Simulation summary

Task: estimate the rev-vdW-DF2 result for monoclinic Mg₃CdSSeTe₂ in Cm, no. 8 (remark: doubtful).
Answer: hole mass (harmonic mean over directions) 0.390 m_e

Q: What does PBEsol give for orthorhombic La₃LuSe₄F₄ in Imm2, no. 44 (remark: doubtful)?
A: The hole mass (harmonic mean over directions) is 0.456 m_e.

Q: What does r²SCAN give for tetragonal La₂OS₂ in P4/nmm, no. 129?
A: The hole mass (harmonic mean over directions) is 1.190 m_e.

Q: What does MVS give for Hg3ZnSTe3 in R3m?
A: The hole mass (harmonic mean over directions) is 0.268 m_e.

Task: estimate the LDA result for triclinic ZnGa₂SeSTe₂ in P1, no. 1.
Answer: hole mass (harmonic mean over directions) 0.242 m_e and energy of mixing from ZnGa2S2Te2 and ZnGa2Se2Te2 in the P1 structure 1.150 meV/atom

Task: estimate the N12 result for tetragonal InPO₄ in I4₁/amd, no. 141.
Answer: hole mass (harmonic mean over directions) 3.849 m_e

Task: estimate the r²SCAN result for NaGeP in P3m1.
Answer: hole mass (harmonic mean over directions) 0.466 m_e

Task: estimate the rev-vdW-DF2 result for monoclinic Cs₃RbCu₂P₂ in Pm, no. 6.
Answer: hole mass (harmonic mean over directions) 1.032 m_e

Q: What does PBEsol give for tetragonal Li₂ZnSiS₄ in I4̄2m, no. 121?
A: The hole mass (harmonic mean over directions) is 1.160 m_e, the shear modulus (Hill average) is 21.33 GPa, the Young's modulus (Hill average) is 56.11 GPa, the elastic constant C11 is 74.60 GPa and the elastic constant C12 is 51.27 GPa.

Task: estimate the PBEsol result for Rb2SeCl4Br2 in I4/mmm.
Answer: hole mass (harmonic mean over directions) 1.513 m_e, shear modulus (Hill average) 7.53 GPa, Young's modulus (Hill average) 19.07 GPa, elastic constant C11 24.18 GPa, elastic constant C12 6.53 GPa and elastic constant C13 10.27 GPa

Task: estimate the PBEsol result for rhombohedral LiCdSeI in R3m, no. 160.
Answer: hole mass (harmonic mean over directions) 0.312 m_e, shear modulus (Hill average) 9.49 GPa, Young's modulus (Hill average) 25.76 GPa, elastic constant C11 52.57 GPa and elastic constant C12 27.14 GPa

Q: What does r²SCAN give for tetragonal Rb₃KS₂ in P4̄m2, no. 115?
A: The hole mass (harmonic mean over directions) is 2.780 m_e.

Q: What does TASK give for orthorhombic Ga₂AlN₂P in Imm2, no. 44?
A: The hole mass (harmonic mean over directions) is 0.430 m_e.

Q: What does PBEsol give for Al2SiTe in I-42d?
A: The hole mass (harmonic mean over directions) is 0.244 m_e, the shear modulus (Hill average) is 29.11 GPa, the Young's modulus (Hill average) is 74.56 GPa, the elastic constant C11 is 82.57 GPa and the elastic constant C12 is 43.63 GPa.

Q: What does LDA give for trigonal KLaSnF₆ in P3, no. 143?
A: The hole mass (harmonic mean over directions) is 2.384 m_e.

Task: estimate the GLLB-SC result for tetragonal Ca₂SeF₂ in I4/mmm, no. 139.
Answer: hole mass (harmonic mean over directions) 0.746 m_e

Task: estimate the optPBE-vdW result for MgAu2Se4 in I41/a (remark: doubtful: the gap is so narrow that the bands may be inverted).
Answer: hole mass (harmonic mean over directions) 0.853 m_e

Q: What does r2SCAN+D3(BJ) give for tetragonal Sr₄SSe₃ in P4/mmm, no. 123?
A: The hole mass (harmonic mean over directions) is 0.489 m_e.

Task: estimate the vdW-DF-cx result for SrCaNI in P-3m1 (remark: doubtful).
Answer: hole mass (harmonic mean over directions) 4.069 m_e

Q: What does PBEsol give for monoclinic OsRuFe₂P₈ in C2/m, no. 12 (remark: doubtful)?
A: The hole mass (harmonic mean over directions) is 0.645 m_e.

Task: estimate the LDA result for monoclinic CaS₂ in C2/c, no. 15.
Answer: hole mass (harmonic mean over directions) 0.966 m_e

Task: estimate the AM05 result for orthorhombic In₃NbO₄ in Imm2, no. 44.
Answer: hole mass (harmonic mean over directions) 0.724 m_e

Task: estimate the SCAN result for hexagonal NaAlO₂ in P6₃/mmc, no. 194 (on the lattice of AgAlO2).
Answer: hole mass (harmonic mean over directions) 1.091 m_e

Q: What does rSCAN give for tetragonal AlPS₄ in I4̄, no. 82 (remark: doubtful)?
A: The hole mass (harmonic mean over directions) is 1.033 m_e.